DFT results

| Compound | Symmetry | System | Method | Remark | E_form [eV/atom] |
|---|---|---|---|---|---|
| V2FeIr3 | Cmmm | - | AM05 | doubtful: it includes the strain energy of another functional's geometry | -0.4 |
| Ga2Al5P7 | R3m | - | SevenNet-l3i5+D3(BJ) (machine-learned potential) | - | -0.5 |
| C4H6N2Se3 | P21/c | - | mBEEF | doubtful: it includes the strain energy of another functional's geometry | 0.1 |
| Li2CeN2 | P-3m1 | - | PET-OMat-S (machine-learned potential) | - | -1.0 |
| TaSn2Se4Te2 | P3m1 | - | MACE-MPA-0 (machine-learned potential) | doubtful: it includes the strain energy of another functional's geometry | -0.2 |
| SnGe8Si3 | P3m1 | - | MACE-MPA-0 (machine-learned potential) | - | 0.0 |
| MgCd3Hg2Te6 | C2 | - | hybrid DFT (HSE06) | - | -0.6 |
| ordered Zn0.5Cd0.5SnO3 | R3 | - | PBEsol+D3(BJ) | doubtful: it includes the strain energy of another functional's geometry | -1.6 |
| TiPd2O6 | P-31m | - | hybrid DFT (HSE06) | - | -1.2 |
| ordered Si3.5Ge0.5C3 | R3m | - | r2SCAN-L | doubtful: it includes the strain energy of another functional's geometry | -0.1 |
| SnPtNi6 | P4/mmm | - | SOGGA | doubtful: it includes the strain energy of another functional's geometry | -0.1 |
| CoCu2In4 | R-3m | - | SevenNet-0 (machine-learned potential) | - | 0.2 |
| cubic Laves phase TiCo2 | - | - | hybrid DFT (HSE06) | doubtful: it includes the strain energy of another functional's geometry | 0.3 |
| LiNbRuGe | F-43m | - | DFT (LDA) | - | -0.5 |
| In2B2PSb3 | P-4m2 | - | DFT (LDA) | doubtful: it includes the strain energy of another functional's geometry | 0.3 |
| ordered Sn0.625Ge0.375O | P4mm | P4mm order with 17% unlike pairs | r2SCAN+rVV10 | - | -1.3 |
| Ca2PbBr6 | P-31m | - | vdW-DF3-opt2 | - | -2.0 |
| Rb4AgI5 | Immm | - | DFT (PBEsol) | - | -1.3 |
| InSb4Te7 | P-3m1 | - | HSE06+D3(BJ) | doubtful: it includes the strain energy of another functional's geometry | -0.1 |
| Y6FeO12 | R-3 | - | DFT (r2SCAN) | - | -3.3 |
| TiMoGe4 | F222 | - | SCAN+rVV10 | doubtful: it includes the strain energy of another functional's geometry | -0.3 |
| NbVN2 | Fdd2 | - | MS2 | doubtful: it includes the strain energy of another functional's geometry | -1.1 |
| CaRhFeAsP | Imm2 | - | DFT (LDA) | doubtful: it relaxed to a cell whose proportions differ from the given one's by over 8% | -0.9 |
| Ba5Mg | C2/m | - | r2SCAN+D3(BJ) | - | 0.0 |